Crystal  Symmetry  System  Theory  Remark  Result
SrPd2InSi  P4/nmm  (100) surface, 4.3 Å film  HSE06 hybrid DFT  doubtful  density of states within about 0.2 eV of the Fermi energy 0.281 states/eV per atom
BaNi4Au8  I4/mmm  -  BEEF-vdW  -  density of states within about 0.4 eV of the Fermi energy 0.783 states/eV per atom
SrCoSi(100) surface  P4/nmm  3.9-Å-thick slab  mBEEF  -  work function Φ 4.0 eV
Ge2BiSb3Te8  Cm  neutral Sb self-interstitial, periodic cell with 42 atoms  DFT-LDA  -  calculated energy separation between the highest filled and lowest empty states 0.000 eV
NiAs-type BaO(10-10) surface  P63/mmc  9.7-Å-thick slab  SevenNet-0+D3(BJ) (machine-learned potential)  -  surface energy per unit area 0.7 J m⁻²
IrIn2O6  Pnnm  (001) surface, 13.1 Å film  HSE06 hybrid DFT  -  density of states within about 0.2 eV of the Fermi energy 0.174 states/eV per atom
ordered GaTe0.5Se0.5  C2/m  free-standing 2D crystal, thickness of 2 layers  rVV10  -  cleavage energy E_cl 0.3 J m⁻²
ordered Ga0.6Al0.4B2P3  P1  closely spaced impurity pair  DFT (PBEsol)  doubtful: the reference from which the result counts may be unsound  E(pair) − E(isolated defects) 0.164 eV
MgYNiCu  F-43m  neutral missing Ni atom, periodic cell with 32 atoms  HSE06 hybrid DFT  -  density of states within about 0.4 eV of the Fermi energy 0.544 states/eV per atom
SrCoSeO6(11-20) surface  P312  4.9-Å-thick slab  r2SCAN meta-GGA  -  average distance from each atom to its closest neighbor 1.802 Å; separation of the film's two opposite outermost atomic planes 4.542 Å; minimum interatomic distance 1.635 Å
GeSiC  Cm  B substitutional on C (site 1 of 2), site fraction 1/12  r2SCAN meta-GGA  -  cell parameter a 11.43 Å; unit cell dimension b 3.333 Å; lattice constant c 4.971 Å; avg. dopant–NN distance 1.617 Å; change in cell volume per atom 0.393 %
Sc6P3As2Sb  C2/m  neutral missing Sc atom (next to 2 As, 3 P and 1 Sb), periodic cell with 36 atoms  HSE06 hybrid DFT  -  density of states within about 0.4 eV of the Fermi energy 0.196 states/eV per atom
Sn6GaBi  P4/mmm  -  DFT (PBEsol)  -  calculated VBM–CBM gap 0.0 eV
Ag3CuAl3(110) surface  I4mm  4.2-Å-thick slab  vdW-DF-cx  doubtful: it includes the strain energy of another functional's geometry  surface energy per unit area 1.3 J m⁻²
Al5AsSe4  Immm  -  r²SCAN-L  -  formation energy -0.4 eV/atom
BaPd3Ga2  P6/mmm  neutral missing Ga atom, periodic cell with 36 atoms  r2SCAN meta-GGA  -  average displacement of first-nearest-neighbor atoms away from the defect site 0.033 Å; max. displacement of host atoms 0.249 Å
Mo3Pt2N(001) surface  P4132  6.8-Å-thick slab  r2SCAN meta-GGA  -  average distance from each atom to its closest neighbor 2.220 Å; separation of the film's two opposite outermost atomic planes 5.931 Å; minimum interatomic distance 1.931 Å
ordered In0.25Ga0.25Al0.5P0.5Sb0.5(010) surface  Cm  10.4-Å-thick slab  r2SCAN meta-GGA  -  average distance from each atom to its closest neighbor 2.459 Å; separation of the film's two opposite outermost atomic planes 9.363 Å; minimum interatomic distance 2.307 Å
RuNiSi  P3m1  -  r2SCAN meta-GGA  -  cell parameter a 4.013 Å; lattice constant c 5.074 Å
Pd4Zn2SnGe  P4/mmm  -  r2SCAN meta-GGA  -  cell parameter a 4.331 Å; lattice constant c 6.516 Å
Fe5BrO8  Pmm2  far configuration  HSE06 hybrid DFT  doubtful: the run may have ended in a false, metastable or unconverged electronic or spin state  density of states within about 0.4 eV of the Fermi energy 0.026 states/eV per atom; electron spin polarization in an energy window around E_F -58.64 %; total magnetic moment per cell 34 Bohr magnetons
V9Zn2Si16  C2  middle pair  PET-OMat-S (machine-learned potential)  -  E(pair) − E(isolated defects) -0.003 eV
HfFeB4  Cmmm  -  MACE-MPA-0 (machine-learned potential)  without LO-TO splitting  highest phonon wavenumber at q = 0 (without LO–TO splitting) 1000 cm^-1
Ag2MoBr6  R-3  free-standing 2D crystal, 1 layer thick  HSE06 hybrid DFT  -  largest atomic spin magnetic moment 1.734 Bohr magnetons
SrMnPdAs2  I-4m2  -  DFT (PBEsol)  without LO-TO splitting  highest phonon wavenumber at q = 0 (without LO–TO splitting) 216 cm^-1
VFe2Pt6  Fmmm  -  r2SCAN meta-GGA  doubtful  cell volume per atom 14 Å³/atom
Mg2ZrPt3  P4/mmm  Hf substitutional on Zr, site fraction 1/4  r2SCAN meta-GGA  -  density of states within about 0.4 eV of the Fermi energy 0.487 states/eV per atom
Sc5CuSe5S3  Cm  -  HSE06 hybrid DFT  -  cell volume per atom 23 Å³/atom
FeCuPd8Pt  Cm  -  MACE-MPA-0 (machine-learned potential)  -  cell volume per atom 15 Å³/atom
IrNi3B2  C2/m  (100) surface, 11.3 Å film  SevenNet-l3i5 (machine-learned potential)  -  surface energy per unit area 2.8 J m⁻²
K2PdS2(100) surface  Immm  9.0-Å-thick slab  DFT-LDA  doubtful: it includes the strain energy of another functional's geometry  surface energy per unit area 1.0 J m⁻²
HgZn2S2Se  R3m  -  Stillinger-Weber (force field)  -  lowest zone-centre optic mode frequency (negative when imaginary) 58.99 cm^-1